crystal & symmetry & system & functional & remark & result \\
\hline
P42/nmc-phase ZrO$_{2}$ with 3.12% La and 3.12% Gd cation substitution, compensated by vacancies on 1.56% of the O sites & - & stress-free, one quasi-random Zr30LaGdO63 cell & r2SCAN+rVV10 & this method missed its lab check & average clamped static dielectric constant 46.8; smallest principal value of ε$_{r}$^S (static) 21.1; ε$_{2}$^S (static, ε$_{1}$^S ≤ ε$_{2}$^S ≤ ε$_{3}$^S, principal values) 53.0; highest principal component of the static clamped-strain permittivity 66.2 \\
aqueous reaction Si(OH)₃-NHSi(OH)₃ + HF₂⁻ (Si–N scission, SiN_x cluster model) & - & 3 additional explicit water molecules, 1 M etchant, associative mechanism & ωB97M-V/SMD//B3LYP-D4 & this method missed its lab check; ωB97M-V's Si-N barriers are far below those from measured etch rates & Gibbs free energy barrier at 25 °C (largest rise from the reactants or any preceding minimum) 44.6 kJ mol⁻¹; decadic logarithm of the Eyring–Polanyi rate per bond in s⁻¹ at 25 °C with etchant at 1 mol dm⁻³ 5.0; dilute-limit log k at 25 °C (k = second-order Eyring rate constant per bond in M⁻¹ s⁻¹) 5.0 \\
Ba-substituted polar orthorhombic HfO$_{2}$ with Ba on 3.12% of cation sites and 1.56% of the O sites vacant to compensate it & - & (111) film at -2% biaxial strain, one quasi-random Hf31BaO63 cell, uniform polarization reversal through the tetragonal structure & DFT (PBEsol) & the same calculation in r2SCAN+rVV10 missed its lab check; the tetragonal structure is no minimum here, so the path may pass by others; real films switch at far lower fields & E$_{c}$,int from the path's maximum slope, forward direction 21.7 MV/cm; homogeneous-switching coercive field from the path's steepest slope, backward 11.2 MV/cm \\
one Al atom on free-standing pristine graphene, at 6% biaxial tension & - & - & r2SCAN+rVV10 & this method missed its lab check & adsorption energy at the most stable site, relative to the isolated atom (positive = bound) 1.54 eV; saddle-point energy for passing through, measured from the free-atom limit 3.95 eV; most favorable site energy measured from bulk aluminum 2.20 eV; E$_{f}$ of the penetration transition state (μ_Al = bulk Al) 7.69 eV \\
monoclinic HfO$_{2}$ & P2$_{1}$/c, #14 & defect pair of Ti replacing Hf and an O vacancy (TiHf–VO), charge +1, spin 1/2, on the O site with 3 Hf at a mean 2.08 Å, about C1 symmetry, nucleus: O with 1 Ti at 2.12 Å and 3 Hf at 2.13 to 2.21 Å, 2.12 Å from the atom with the most spin & r2SCAN on HSE06 geometries & - & ¹⁷O nuclear quadrupole coupling e²Qq/h 0.41 MHz; net spin within the atom's Voronoi cell 0.016 electrons \\
Si(GeH$_{3}$)(SiH$_{3}$)(OH)-SiH$_{3}$ + H$_{2}$O$_{2}$ reaction in water (Si-Si bond oxidation, SiGe cluster model) & - & 3 further explicit waters, etchant at 1 mol/L, multistep oxidation & PBE0-D3(BJ)/SMD//B3LYP-D4 & this method missed its lab check; in ωB97M-V/SMD it lies below a neighboring minimum, so is no barrier from that side & activation free energy ΔG‡ from the isolated reactants to TS1 at 25 °C (H transfer with formation of the Si-O bond) 69.9 kJ mol⁻¹ \\
the reaction cyclo[CCHCH(O)CHCHCH]* → cyclo[CCCH(O)CHCHCH]* + H* on Ru(10-15) & - & - & r2SCAN+rVV10//rev-vdW-DF2 & not checked against measurements & reaction energy for separately adsorbed reactants and products -0.53 eV \\
zinc-blende Ge$_{0.5}$Si$_{0.5}$ & - & Ba replacing Si (BaSi) & DD-RSH-CAM & a charge may not be stable; not converged with the cell's size & (2−/−) thermodynamic transition level above the valence band edge 0.88 eV; (2−/−) thermodynamic transition level below the conduction band edge 0.13 eV \\
Ge dangling bond (backed by two Ge and one O) with P in place of the Ge near the interface of SiO2 on Ge(001) & - & 0.6 Å into the Ge from interface 1 & TASK & one site in one model; shallow levels aren't counted & defect charge stable across the Ge bandgap 0.00 e \\
Si dangling bond (backed by three O) near the interface of SiO2 on Si(001) under 1.5% biaxial compression & - & 3.3 Å into the amorphous SiO2 from interface 2 & TASK & one site in one model; the same calculation in HSE06 missed its lab check & Hubbard U of the defect level, U_eff, with q = 0 as the middle charge state 1.81 eV \\
c-BN & - & Na at an interstitial site (Na$_{\mathrm{i}}$) & DD-RSH-CAM & this charge state isn't settled & nearest-neighbor Na-B distance (charge state -1) 1.80 angstrom \\
gaseous Ru(iPrCp)2⁺ & - & doublet, cation of: bis(isopropylcyclopentadienyl)ruthenium & ωB97X-D3(BJ) & - & minimum Ru–C distance between central atom and ligand 2.166 angstrom; max. central atom-ligand distance d(Ru-C) 2.263 angstrom; iPrCp-Ru-iPrCp angle 179 degrees \\
Ca/Ti co-substituted wurtzite AlN with cation-site fractions of 16.7% Ca and 16.7% Ti & - & (0001) film at -1% biaxial strain, one quasi-random Al32Ca8Ti8N48 cell & r2SCAN+rVV10 & this method missed its lab check & high-frequency dielectric constant perpendicular to the c axis 5.16; electronic dielectric constant along [0001] 5.35 \\
amorphous indium gallium zinc oxide with an atomic ratio of In:Ga:Zn = 3:1:2 & - & H atom (of a hydroxyl; nearest O at 0.981 and 1.88 Å; its O has In at 2.16 Å (which has 6 O), In at 2.17 Å (6 O), Zn at 2.25 Å (5 O)) at interstitial H (charge -1; as a hydroxyl; nearest metals Zn at 2.2 Å, In at 2.5 Å, In at 2.7 Å, Ga at 3.3 Å and Ga at 3.3 Å) & HSE06 on r2SCAN geometries & such values missed their lab check, which had only other elements; a learned potential made the glass; the structure isn't a minimum in HSE06; it may ionize in a larger cell; metals trap two of the electrons, and in HSE06 such forms are almost never as stable as charge +1; includes a lasting rearrangement of the glass & C_Q(²H) 0.247 MHz; η$_{Q}$ 0.09 \\
neutral K atom interacting with a neutral Hg atom in vacuum & - & lowest electronic state found & scalar-relativistic r2SCAN & - & energy gap between the two lowest electronic configurations found at 0.3 Å 0.18 eV; energy gap between the two lowest electronic configurations found at 0.35 Å 0.35 eV; energy gap between the two lowest electronic configurations found at 0.4 Å 0.30 eV; energy gap between the two lowest electronic configurations found at 0.45 Å 0.19 eV; energy gap between the two lowest electronic configurations found at 0.5 Å 0.38 eV; energy gap between the two lowest electronic configurations found at 0.6 Å 0.43 eV \\
180° wall with an (100) wall plane in the polar o-phase (Pca2_1) of ZrO$_{2}$ & - & with the tetragonal pattern kept and the polar layers shifted by half a cell, strained across the polar axis by -1.5% along a and 0% along b & DFT (PBEsol) & not checked against measurements & domain wall energy 339.5 mJ/m²; polarisation jump ΔP across the wall, oxygen not leaving its cation tetrahedron 113.1 μC cm⁻² \\
reaction of aqueous MoO$_{2}$(OH)$_{2}$(H$_{2}$O) with HF to form MoO$_{2}$F(OH)(H$_{2}$O)$_{2}$ & - & - & PBE0-D3(BJ)/SMD//B3LYP-D4 with no outer waters & not checked against measurements, and ωB97M-V/SMD's mean absolute error on binding constants is 8.1 log units & log K$_{eq}$ at 25 °C 4.4 \\
amorphous carbon-doped silicon oxide (SiCOH) with a methyl/Si molar ratio of two thirds (represented by Si$_{27}$C$_{18}$O$_{45}$H$_{54}$) & - & one CH4 molecule, at one cell's bottleneck, centred 1.4 Å from the nearest atom of the undisturbed glass, closest contact H to H 2.01 Å, at the transition state & r2SCAN+rVV10 & the glass is a bond-switching model; what the saddle joins is unconfirmed; the barrier is only a lower bound for its path; one of the path's saddles is unconfirmed, so the barrier may be too low; a lower path may be missing & 13th highest harmonic frequency from the guest-only partial Hessian 170 cm⁻¹; 14th highest harmonic frequency from the guest-only partial Hessian 150 cm⁻¹ \\
neutral Ge atom interacting with a neutral Pt atom in vacuum & - & lowest electronic state found, classical scattering by the repulsive part of the potential, by centre-of-mass energy & scalar-relativistic Hartree-Fock & not checked against measurements & transport cross-section σ$_{tr}$ at E = 100 eV 4.71 Å²; transport cross-section σ$_{tr}$ at E = 300 eV 3.08 Å²; transport cross-section σ$_{tr}$ at E = 1000 eV 1.73 Å²; transport cross-section σ$_{tr}$ at E = 3000 eV 0.969 Å² \\
gaseous WBr2⁻ & - & sextet, anion of: tungsten dibromide & ωB97X-D3(BJ) & a ground state's spin is unsure & distance from the tungsten centre to a ligand bromine atom 2.550 angstrom; Br–W–Br angle 180 ° \\
InGaZnO$_{4}$ in the amorphous phase & - & O atom (bonded to 3 In and 1 Ga; 3.79 Å from the defect) at interstitial H (charge -1; as a hydroxyl; nearest metals Zn at 2.3 Å, Ga at 2.5 Å, Zn at 2.8 Å, Ga at 2.9 Å and Ga at 3.2 Å) & LAK on r2SCAN geometries & such values missed their lab check; a learned potential made the glass; it may ionize in a larger cell; metals trap two of the electrons, and in HSE06 such forms are almost never as stable as charge +1; includes a lasting rearrangement of the glass; the sign means little, as η is near 1 & ¹⁷O quadrupolar coupling constant C_Q -1.95 MHz \\
β-Si3N4 & P63/m & P on Si's site next to interstitial H, net spin 1 μB at charge +1 and 0 μB at charge 0 & HISS & it has rearranged away from the named sites; one charge is never the lowest (negative U); such values missed their lab check & FWHM at 0 K of the luminescence from electron capture by a centre of charge +1 0.69 eV \\
bare AlN(10-10) & - & Cl atom (bonded to Al, and to Al of the surface; one of 2 alike) of intact adsorbed AlCl3, coverage 1.08 per nm² & r2SCAN+rVV10 & at best metastable, as a reacted form is lower & Cl–Al bond length 2.41 angstrom; interatomic distance of the Cl-Al bond (adsorbate to substrate) 2.34 angstrom; z − z(top heavy atom of the adsorbate-free surface) 2.1 angstrom \\
Mo$_{5}$Si$_{3}$ & I4/mcm, #140 & 0.2 at.% excess Mo & r2SCAN + dilute-defect thermodynamics & this method missed its lab check on diffusion in compounds & E$_{a}$,eff for V_Mo-mediated diffusion along [001] at 300 °C (formation + migration) 3.66 eV; E$_{a}$,eff for V_Si-mediated diffusion along [001] at 300 °C (formation + migration) 1.80 eV; apparent c-axis diffusion activation energy at 300 °C, Mo antisite–vacancy complex mechanism, formation plus migration 4.47 eV; apparent c-axis diffusion activation energy at 300 °C, Si antisite–vacancy complex mechanism, formation plus migration 7.12 eV; E$_{a}$,eff for Mo_i-mediated diffusion along [001] at 300 °C (formation + migration) 6.65 eV; E$_{a}$,eff for Si_i-mediated diffusion along [001] at 300 °C (formation + migration) 5.88 eV \\